Simulation summary

Q: What does M08-HX give for ordered Ga0.375Al0.625N in P3m1?
A: The calculated VBM–CBM gap is 7.29 eV.

Q: What does HSE03 give for Ga2Al2AsSb3 in R3m?
A: The calculated VBM–CBM gap is 0.00 eV.

Q: What does HSE give for ordered PbSnSeTe0.5S0.5 in Cm (-0.8% uniaxial strain along [010])?
A: The calculated VBM–CBM gap is 0.51 eV.

Q: What does HSE give for TiNbAl6 in Cmmm?
A: The calculated VBM–CBM gap is 0.00 eV.

Q: What does HSE give for LuScB2O6 in R-3 (+1% uniaxial strain along [0001])?
A: The calculated VBM–CBM gap is 6.57 eV.

Q: What does mBJ give for HfSnSi2O8 in I-4m2?
A: The calculated VBM–CBM gap is 4.64 eV.

Q: What does DFT-LDA give for TiNbTa4C6 in C2/m?
A: The calculated VBM–CBM gap is 0.00 eV.

Q: What does SOGGA give for ordered Sn0.75Ge0.25Te in Pm (remark: doubtful: the gap is so narrow that the bands may be crossed or inverted)?
A: The calculated VBM–CBM gap is 0.09 eV.

Q: What does evGW0@PBEsol give for GaSe in Pnnm?
A: The calculated VBM–CBM gap is 2.15 eV.
When GaSe (phase not stated) is measured, the band gap is 2.0 eV (approximate value).

Q: What does DFT-LDA give for TiFeCuIn in F-43m (remark: not the ground state)?
A: The calculated VBM–CBM gap is 0.00 eV.

Q: What does ωB97X give for CaMgTe2 in R-3m (-3.6% biaxial strain in the (0001) plane, other dimensions held)?
A: The calculated VBM–CBM gap is 6.54 eV.

Q: What does HISS give for NaLi3B2F10 in C2/m (-0.5% biaxial strain in the (001) plane)?
A: The calculated VBM–CBM gap is 10.90 eV.

Task: estimate the r²SCAN result for Cu4LiI5 in R-3m.
Answer: calculated VBM–CBM gap 0.37 eV

Q: What does WC give for Cd2ZrN2 in P-3m1?
A: The calculated VBM–CBM gap is 0.00 eV.

Q: What does GGA-PBEsol give for AuAl3As2Se2 in P-4m2?
A: The calculated VBM–CBM gap is 0.45 eV.

Q: What does GW (G0W0@HSE06) give for lithium indium ditelluride in P-3m1?
A: The calculated VBM–CBM gap is 0.96 eV.
In experiments on LiInTe2 (tetragonal, I-42d), the band gap is 1.5 eV (direct).